Calculated properties

SrAg2BiF8 (space group P-1) was studied in HSE06 hybrid DFT, where its sizes of the largest moments within atomic spheres (Ag) equals 0.34 μB.
SrHgRuO5 (space group P63/m) was studied in HSE06 hybrid DFT, where its sizes of the largest moments within atomic spheres (Ru) equals 0.89 μB and its sizes of the largest moments within atomic spheres (O) equals 0.15 μB.
K3ZnF6 (potassium zinc fluoride) (space group P-1) was studied in HSE06 hybrid DFT, where its sizes of the largest moments within atomic spheres (Zn) equals 0.33 μB and its sizes of the largest moments within atomic spheres (F) equals 0.20 μB.
Within HSE06 hybrid DFT, Cs2RbVBr6 (space group Fm-3m) is found to have a sizes of the largest moments within atomic spheres (V) of 1.83 μB.
Within HSE06 hybrid DFT, LaPdIrO6 (space group P-31c) is found to have a sizes of the largest moments within atomic spheres (Ir) of 0.89 μB and a sizes of the largest moments within atomic spheres (O) of 0.11 μB.
Ba2InMoO6 (space group I4/mmm) was studied in HSE06 hybrid DFT, where its sizes of the largest moments within atomic spheres (Mo) equals 0.50 μB.
AgOsOCl4 (space group P-1) was studied in HSE06 hybrid DFT, where its sizes of the largest moments within atomic spheres (Os) equals 0.23 μB and its sizes of the largest moments within atomic spheres (Ag) equals 0.10 μB.
Within HSE06 hybrid DFT, ScZrMoO6 (scandium zirconium molybdenum oxide) (space group P4_2nm) is found to have a sizes of the largest moments within atomic spheres (Mo) of 0.53 μB.
Within HSE06 hybrid DFT, KTlCuBr4 (potassium thallium copper bromide) (space group P2_1/m) is found to have a sizes of the largest moments within atomic spheres (Cu) of 0.54 μB and a sizes of the largest moments within atomic spheres (Br) of 0.11 μB.
Within HSE06 hybrid DFT, Li2Mn(AsO4)(CO3) (space group P21/m) is found to have a sizes of the largest moments within atomic spheres (Mn) of 3.32 μB.
SrRh(BO3)2 (space group R-3) was studied in HSE06 hybrid DFT, where its sizes of the largest moments within atomic spheres (Rh) equals 0.61 μB.
Within HSE06 hybrid DFT, Ba3Hf2MoO9 (barium hafnium molybdenum oxide) (space group C2/m) is found to have a sizes of the largest moments within atomic spheres (Mo) of 1.06 μB.
Within HSE06 hybrid DFT, LiTiI4 (space group P2/m) is found to have a sizes of the largest moments within atomic spheres (Ti) of 0.94 μB.
Cs2BaV3F12 (cesium barium vanadium fluoride) (space group C2/m) was studied in HSE06 hybrid DFT, where its sizes of the largest moments within atomic spheres (V) equals 1.90 μB.
KAlVF6 (potassium aluminum vanadium fluoride) (space group Imma) was studied in HSE06 hybrid DFT, where its sizes of the largest moments within atomic spheres (V) equals 2.26 μB.
Within HSE06 hybrid DFT, C32H28Cl2CuN4O2 (space group P-1) is found to have a sizes of the largest moments within atomic spheres (Cu) of 0.67 μB.
CuHg(SeO3)2 (space group P2_1/c) was studied in HSE06 hybrid DFT, where its sizes of the largest moments within atomic spheres (Cu) equals 0.75 μB.
Within HSE06 hybrid DFT, CsFeI4 (space group P21/c) is found to have a sizes of the largest moments within atomic spheres (Fe) of 3.87 μB and a sizes of the largest moments within atomic spheres (I) of 0.13 μB.
Within HSE06 hybrid DFT, Nb3Se2S4 (space group P3m1) is found to have a sizes of the largest moments within atomic spheres (Nb) of 0.58 μB.
Within HSE06 hybrid DFT, Rb3CdCr2Cl9 (rubidium cadmium chromium chloride) (space group P-3m1) is found to have a sizes of the largest moments within atomic spheres (Cr) of 3.50 μB.
Within HSE06 hybrid DFT, CaLa7Mn8O24 (calcium lanthanum manganese oxide) (space group Pm-3m) is found to have a sizes of the largest moments within atomic spheres (Mn) of 3.36 μB.
Mg2VO3 (magnesium vanadium oxide) (space group P-3m1) was studied in HSE06 hybrid DFT, where its sizes of the largest moments within atomic spheres (V) equals 2.18 μB.
Within HSE06 hybrid DFT, Ca2FeAl2Si4BO16 (space group P-1) is found to have a sizes of the largest moments within atomic spheres (Fe) of 3.99 μB and a sizes of the largest moments within atomic spheres (O) of 0.13 μB.
Within HSE06 hybrid DFT, CuMg(SO4)2 (space group P2_1/c) is found to have a sizes of the largest moments within atomic spheres (Cu) of 0.79 μB.